First-principles data

formula & symmetry & system & functional & remark & result \\
\hline
CH$_{3}$CH(CH$_{3}$)NC(CH$_{3}$)O on Co(0001) & - & - & rev-vdW-DF2 & - & net Bader charge on the adsorbate -0.58 e; work function change on adsorption (one adsorbate per 0.85 nm²) -1.53 eV; highest harmonic wavenumber of the adsorbate 3058 cm-1 \\
TiO$_{2}$ (anatase, 8 f.u.) with 2 of the Ti sites occupied by Al and 1 of the O sites vacant & - & lowest arrangement found, (001) film at 0% biaxial strain, space group P-1 & r²SCAN+rVV10 & not checked against measurements; the anatase cell is partly reconstructed & share of O in the valence band edge 0.95; share of Ti in the conduction band edge 0.97 \\
gas-phase dissociative ionization e⁻ + AsMe2 → AsMe⁺ + CH3 + 2 e⁻ & - & - & r²SCAN-D4//ωB97X-D3(BJ) & not checked against measurements & thermochemical threshold energy at 0 K 11.10 eV \\
SiF$_{3}$N(CH$_{3}$)$_{2}$(ads) → N(CH$_{3}$)$_{2}$(ads) + SiF$_{3}$(ads) on NiSi$_{2}$(111) with Si termination & - & - & harmonic transition-state theory on RPBE//rev-vdW-DF2 & the reactant is unbound in this method, so this means little & log10 of the forward rate constant in s⁻¹ (200 °C) -1.5; log10 of the forward rate constant in s⁻¹ (300 °C) 0.6; log10 of the forward rate constant in s⁻¹ (400 °C) 2.0 \\
amorphous Al$_{2}$O$_{3}$ surface with an OH density of 7.2 nm⁻² & - & bis(cyclopentadienyl)dihydridomolybdenum adsorbed on a full inhibitor layer of bis(dimethylamino)dimethylsilane (bound by SiMe2(NMe2)2 + H* → SiC4H12N* + C2H7N; 1.8 per nm²), 1.11 nm² cell & r²SCAN+rVV10 & not checked against measurements; one patch of a glass that a learned potential made; the slab has a lower form & molecular adsorption energy (negative if bound) -0.59 eV \\
aqueous conversion of [Ta(SO3)(OH)3(H2O)] (distorted octahedral, singlet, ligand bound by 2 O) to [Ta(SO3)(OH)3(H2O)2] (octahedral, singlet, ligand bound by 1 O) & - & balanced by liquid water; ligand, in any protonation state: sulfite & r²SCAN-D4/SMD//B3LYP-D4 with no outer waters & not checked against measurements & standard Gibbs energy change at 25 °C 13.3 kJ/mol \\
bare (110) face of tungsten & - & reaction Mo(CO)6 → Mo(CO)5* + CO* at a full inhibitor layer of pyrrole (bound by pyrrole → C4H4N* + ½ H2; 4.7 per nm²), less one molecule per cell,, 1.48 nm² cell, gas at 10 Pa & transition-state theory on rev-vdW-DF2//r²SCAN+rVV10 & not checked against measurements; from a constrained structure, not a true saddle; with estimated vibrations & Arrhenius activation energy of the reaction from the adsorbed state (250 °C) 0.57 eV; log10 of the rate constant of the reaction from the adsorbed state in s⁻¹ (250 °C) 7.6; log10 of the reverse rate constant in s⁻¹ (250 °C) 0.8; log10 of the forward rate per site in s⁻¹, ignoring the reverse reaction (250 °C) -0.4 \\
a Ge dangling bond (backed by two Ge and one O) near the interface of GeO2 on Ge(001) & - & 0.9 Å into the Ge from interface 1, total charge 0, reaction: Ge-H + HF → Ge-F + H2 & HSE06 & one path at one site in one model; not checked against measurements & energy of the initial state relative to the neutral passivated site alone and HF in the gas 0.03 eV; energy of the transition state relative to the neutral passivated site alone and HF in the gas 1.77 eV; energy of the final state relative to the neutral passivated site alone and HF in the gas 0.08 eV; reaction energy from separated reactants to separated products -0.15 eV \\
Langmuir–Hinshelwood reaction of Ru(acac)2 with atomic oxygen to give Ru(CH$_{3}$C(O)CHC(CH$_{2}$)O)(acac)* and OH* on the Ru(10$\bar{1}$1) facet & - & acac: acetylacetonate & harmonic transition-state theory on optB88-vdW//rev-vdW-DF2 & the same calculation in rev-vdW-DF2 missed its lab check on barriers & log10 of the forward rate constant in s⁻¹ (200 °C, per site at unit coverages) 2.0; log10 of the forward rate constant in s⁻¹ (300 °C, per site at unit coverages) 3.7; log10 of the forward rate constant in s⁻¹ (400 °C, per site at unit coverages) 5.0; log10 of the backward rate constant in s⁻¹ (300 °C, per site at unit coverages) 3.5 \\
In-Ga-Zn oxide (amorphous, 2:1:2 metal atomic ratio) & - & O atom (bonded to 2 In, 1 Ga and 1 Zn at 2.01 to 2.26 Å), defect-free, quenched sample 4 & LAK on r²SCAN geometries & such values missed their lab check; a learned potential made the glass & quadrupole coupling C_Q of ¹⁷O 2.22 MHz \\
the gas-phase reaction MoF5(NEtMe) → MoF5 + NEtMe & - & - & PBE0-D3(BJ) & not checked against measurements & bond dissociation enthalpy at 298 K 191.7 kJ/mol; reaction entropy at 298 K and 1 bar 196 J/(mol K) \\
TiSi$_{2}$ (titanium disilicide) & Fddd & self-supporting film (orientation (001), thickness 1.07 nm), with a the shortest axis and c the longest, 5 atomic layers, with 5.1 O atoms/nm² adsorbed in an ordered layer on the top face, 300 K, current along [100] & r²SCAN & not checked against measurements & ballistic conductance per width (Fermi level shifted by -0.2 eV) 5.94 G₀/nm; ballistic conductance per width (Fermi level shifted by -0.1 eV) 6.26 G₀/nm; ballistic conductance per width (Fermi level shifted by +0.1 eV) 6.60 G₀/nm; ballistic conductance per width (Fermi level shifted by +0.2 eV) 7.41 G₀/nm \\
amorphous In-Ga-Zn oxide (In:Ga:Zn = 1:4:1) & - & O atom (bonded to 2 In, 1 Ga and 1 Zn; 3.56 Å from the defect) at an O vacancy (charge 0; the missing O was bonded to 1 In and 2 Ga; nearest metals Ga at 1.3 Å, Ga at 1.6 Å, In at 2.2 Å, In at 3.4 Å and Ga at 3.4 Å) & LAK on r²SCAN geometries & such values missed their lab check; a learned potential made the glass & quadrupole coupling C_Q of ¹⁷O -3.05 MHz \\
CsCl-type LuCd & Pm-3m & r2SCAN structure & HSE06 & - & ballistic conductance per area (across the (001) plane) 0.541 ×10¹⁵ S/m²; ballistic conductance per area (across the (110) plane) 0.628 ×10¹⁵ S/m²; ballistic conductance per area (across the (111) plane) 0.659 ×10¹⁵ S/m² \\
the gas-phase protolysis MoH2Cp2 + CH3OH → MoH(CH3O)Cp2 + H2 & - & - & ωB97M-V//ωB97X-D3(BJ) & this method missed its lab check on transition metals' reaction enthalpies & reaction enthalpy at 298 K 29.1 kJ/mol; Gibbs energy of reaction at 100 °C and 1 bar 47.6 kJ/mol; Gibbs energy of reaction at 200 °C and 1 bar 52.5 kJ/mol; Gibbs energy of reaction at 300 °C and 1 bar 57.0 kJ/mol; Gibbs energy of reaction at 400 °C and 1 bar 61.3 kJ/mol \\
rutile titania & P4$_{2}$/mnm & substitutional gallium on the titanium site, charge -1, atom: O with 2 Ti at 1.90 to 1.94 Å and 1 Ga at 1.97 Å, 2.0 Å from the defect & r²SCAN ΔSCF & such values missed their lab check & core-level O 1s binding-energy shift (relative to the perfect crystal) -0.04 eV; initial-state part of the O 1s shift (relative to the perfect crystal) -0.14 eV; final-state (screening) part of the O 1s shift (relative to the perfect crystal) 0.10 eV \\
O adatom on Os$_{2}$Al$_{3}$-type Ru$_{2}$Al$_{3}$(110), one per surface cell & - & 155 Å² surface cell & PBEsol + Boltzmann transport & the same calculation in r2SCAN missed its lab check on pure metals & diffuseness 1 - p of electron scattering (share of drift momentum lost, 0 if specular) 0.711; added resistivity times thickness per surface of a thick film (averaged over current directions) 35.19 μΩ cm nm; added resistivity times thickness per surface of a thick film (current along [1-10]) 24.14 μΩ cm nm; added resistivity times thickness per surface of a thick film (current along [001]) 46.24 μΩ cm nm; diffuse-scattering cross-section per defect 49.5 Å²; rise in resistivity times thickness over the clean surface's, scaled to one defect per nm² 24.49 μΩ cm nm \\
K_i in amorphous Ta$_{2}$O$_{5}$ & - & charge +1, mean over cells' lowest sites & r²SCAN & this method missed its lab check; a learned potential made the glass & distance from K to its nearest atom 2.54 Å \\
adsorbate-free Rh (111) facet & - & O atom (in C4O4W; bonded to C; one of 3 alike) of reacted W(CO)6 (split into C4O4W (on Rh) and 2 × CO (on Rh)), coverage 1.01 per nm² & r²SCAN ΔSCF on r²SCAN+rVV10 geometries & its lab check passed, but had no case like this; other products may be lower; a charge-transfer final state, so the main line may lie higher & core-level O 1s binding energy (from the Fermi level, calibrated to one measured line) 531.85 eV \\
gas-phase S atom loss from MgS⁺ to form Mg⁺ & - & - & ωB97M-V//ωB97X-D3(BJ) & not checked against measurements & dissociation energy at 0 K 2.07 eV \\
the reaction SiHOH* → OH* + SiH* on Si-terminated hexagonal MoSi2(10-11) & - & - & RPBE//rev-vdW-DF2 & not checked against measurements & reaction energy (each species adsorbed separately) -0.21 eV \\
In-Ga-Zn oxide (amorphous, 3:1:2 metal atomic ratio) & - & In atom (neighbours O at 2.07, 2.08, 2.13, 2.20, 2.30 and 2.57 Å; nearest metal Ga at 3.34 Å; 2.49 Å from the defect) at interstitial H (charge +1; as a hydroxyl; nearest metals Zn at 2.4 Å, In at 2.5 Å, In at 2.7 Å, Ga at 3.0 Å and In at 3.0 Å) & r²SCAN & such values missed their lab check, which had only other elements; a learned potential made the glass & quadrupole coupling C_Q of ¹¹⁵In -282 MHz; field-gradient asymmetry η 0.85 \\
Al$_{2}$PdLi & Fm$\bar{3}$m & r2SCAN structure & PBEsol & - & ballistic conductance per area (across the (001) plane) 0.675 ×10¹⁵ S/m²; ballistic conductance per area (across the (110) plane) 0.685 ×10¹⁵ S/m²; ballistic conductance per area (across the (111) plane) 0.727 ×10¹⁵ S/m² \\
bare Cu(111) vs. methylated amorphous SiO$_{2}$ standing in for SiOCH, σ(Si-CH$_{3}$) = 2.8 nm⁻², σ(OH) = 1.4 nm⁻² & - & initial uptake of hydridodimethylaluminium with no inhibitor, precursor at 10 Pa & transition-state theory on optB88-vdW//r²SCAN+rVV10 (no better than guessing on published processes) & r2SCAN+rVV10 missed its lab check on sticking probabilities; first steps on ideal surfaces, not a film's selectivity; one patch of a glass that a learned potential made; the slab may have a lower form; this approach missed its lab check on selectivity; uptake on Cu(111) may be too high & log10 of the uptake rate on Cu(111) over that on SiOCH (150 °C) 0.0; log10 of the uptake rate on Cu(111) over that on SiOCH (250 °C) 0.0; log10 of the uptake rate on Cu(111) over that on SiOCH (350 °C) 0.0 \\